DFT results

Calculations on ordered K0.5Li0.5F (C2/m) with r2SCAN yield a formation energy of -2.95 eV per atom.

Calculations on Cd2CaCs2S4 (C2/m) (in the unit cell of Cs2CaCd2Se4) with B1WC yield a calculated band gap of 2.78 eV.

Calculations on Al3Ga2PN4 (R3m) with PBEsol yield a density of states within about 0.2 eV of the Fermi level of 0.093 states/eV per atom.

Calculations on Ni4TaHfSi4 (Cmmm) (at p = 20 GPa) with optPBE-vdW yield a calculated band gap of 0.00 eV.

With r2SCAN, we obtain for ferruccite (NaBF4) (Cmcm) a calculated band gap of 9.11 eV.

Calculations on In2Sr3O5Se (P4/mmm) with HSE06 yield a calculated smallest direct gap of 1.884 eV.

Calculations on YAgAl (P-62m) with LAK yield a volume of 22.2 Å³ per atom.

With r2SCAN, we obtain for GaV2Ta (P4/mmm) a lattice constant a of 3.203 Å, a lattice constant c of 5.750 Å, a density of 9.922 g/cm³ and a mean distance to the nearest neighbour of 2.669 Å.

With PBEsol, we obtain for Sn3SeTe2 (P-3m1) a volume of 29.3 Å³ per atom.

With PET-OMat-S (machine-learned potential), we obtain for NbTiLa2Ge2 (P-4m2) a formation energy of -0.60 eV per atom.

With rVV10, we obtain for BiAsSe3 (R3m) (at p = 2 GPa) (remark: without LO-TO splitting) a highest zone-center phonon frequency of 205 cm⁻¹.

With PBEsol, we obtain for ω-Nb (P6/mmm) (+3% [1-100] uniaxial strain, lateral dimensions fixed) a density of states within about 0.2 eV of the Fermi level of 0.980 states/eV per atom, a mean Fermi velocity of 4.468 10⁵ m/s, an energy relative to the unstrained cell of 12.38 meV/atom and a uniaxial stress, positive in tension of 7.248 GPa.